DFT results

Experiment gives ThSe2 (orthorhombic, Pnma) a density of 8.5 g/cm³ (298 K). With r²SCAN, we obtain for thorium diselenide (ThSe2) [Fm-3m, #225] a mass per unit volume of 7.59 g cm⁻³, an energy relative to the most stable decomposition products of 18 meV/atom and a cohesive energy per atom of 5.68 eV/atom.
Measurements on Ba3Al2As4 (orthorhombic) find a density of 4.909 g/cm³ (200 K, from X-ray cell). With r²SCAN, we obtain for Ba3Al2As4 [Pnma, #62] a mass per unit volume of 4.79 g cm⁻³, an energy relative to the most stable decomposition products of -13 meV/atom and a cohesive energy per atom of 3.93 eV/atom.
With r2SCAN+rVV10, we obtain for Cd2NbS2 [R3m, #160] a mass per unit volume of 6.31 g cm⁻³, an energy relative to the most stable decomposition products of 49 meV/atom, a cohesive energy per atom of 3.91 eV/atom and a DOS at the Fermi level of 0.35 per eV per atom.
With r2SCAN+D4, we obtain for LuSeI [Pmmn] a mass per unit volume of 6.16 g cm⁻³ and an energy relative to the most stable decomposition products of -8 meV/atom.
With r²SCAN, we obtain for Th2Mo2C3 [C2/m, #12] a mass per unit volume of 10.29 g cm⁻³, an energy relative to the most stable decomposition products of -68 meV/atom, a cohesive energy per atom of 6.95 eV/atom and a DOS at the Fermi level of 0.32 per eV per atom.
Calculations on RbNbBr6 [F-43m, #216] with r2SCAN+rVV10 yield a mass per unit volume of 3.87 g cm⁻³ and a cohesive energy per atom of 3.32 eV/atom.
With r²SCAN, we obtain for MgAg2 [I4/mmm, #139] a mass per unit volume of 7.52 g cm⁻³, an energy relative to the most stable decomposition products of 15 meV/atom, a cohesive energy per atom of 2.63 eV/atom and a DOS at the Fermi level of 0.29 per eV per atom.
Calculations on HgAlO2 [P63/mmc, #194] with r²SCAN yield a mass per unit volume of 8.91 g cm⁻³, a cohesive energy per atom of 4.45 eV/atom and a DOS at the Fermi level of 0.377 per eV per atom.
Calculations on RbNaTe [P-62m, #189] with r2SCAN+rVV10 yield a mass per unit volume of 3.64 g cm⁻³, an energy relative to the most stable decomposition products of 47 meV/atom and a cohesive energy per atom of 2.65 eV/atom.
Calculations on NaYCS [C2/m, #12] with r2SCAN+rVV10 yield a mass per unit volume of 3.51 g cm⁻³, an energy relative to the most stable decomposition products of 87 meV/atom, a cohesive energy per atom of 5.24 eV/atom and a DOS at the Fermi level of 0.25 per eV per atom.
With r2SCANh, we obtain for Li2C6I [R3m, #160] a mass per unit volume of 3.06 g cm⁻³.
With r²SCAN, we obtain for Na5Ir2(HF2)F10 [P-1, #2] (no spin) a mass per unit volume of 4.70 g cm⁻³ and a cohesive energy per atom of 3.90 eV/atom.